DFT results

Formula  Case  Theory  Remark  Result
Si dangling bond (backed by two Ge and one Si) with B in place of the Si near the interface of HfO2/SiO2 on Si0.75Ge0.25(001) strained to Si  0.6 Å into Si0.75Ge0.25 from interface 4, the lower-side (001) Si0.75Ge0.25–SiO2 interface  HISS  one site in one model; the same calculation in HSE06 missed its lab check  transition level above valence band of Si0.75Ge0.25 (0/-1) 0.88 eV
Si vacancy close to the SiO2/strained Si0.75Ge0.25(110) interface (in-plane lattice constant of Si)  4.5 Å deep in Si0.75Ge0.25 from interface 2, site coordinated by 1 Ge and 3 Si  HSE06  one site in one model; a broken-symmetry spin state; this method missed its lab check  transition level above valence band of Si0.75Ge0.25 (0/-1) 0.43 eV; transition level below conduction band of Si0.75Ge0.25 (0/-1) 0.47 eV; transition level above valence band of amorphous SiO2 (0/-1) 4.29 eV; transition level below conduction band of amorphous SiO2 (0/-1) 3.19 eV
missing silicon atom near the interface of pseudomorphic Si0.75Ge0.25 on Si(001)  interface 1, 4.8 Å into Si0.75Ge0.25, 4×Si coordination  TASK  one site in one model; one charge is only metastable; the defect moves or rebonds away from this site; includes a wider rearrangement of the stack; the same calculation in HSE06 missed its lab check  transition level above valence band of Si0.75Ge0.25 (+2/0) -0.31 eV; transition level above valence band of Si0.75Ge0.25 (+1/0) -0.34 eV